DFT results

Task: estimate the r2SCAN+rVV10 result for tetragonal As2SnSr (space group I4/mcm, No. 140).
Answer: heat of formation -0.75 eV atom⁻¹

Q: What does GGA-PBEsol give for GaSb subjected to a strain of +2%?
A: The energy above the parent binary compounds is 0.0 meV atom⁻¹.

Task: estimate the VASP (PBEsol with hybrid band edges) result for SnO with Tl impurities at 10^17.5 cm⁻³, grown at 300 °C under conditions corresponding to 1 on a scale from anion-poor (0) to anion-rich (1) (remark: in holes, at the solubility limit).
Answer: log10 of the maximum achievable doping in cm⁻³ 18.26

Q: What does r2SCAN meta-GGA give for rhombohedral InNiSn (space group R-3m, No. 166)?
A: The magnetization M is 0.00 μ_B/atom.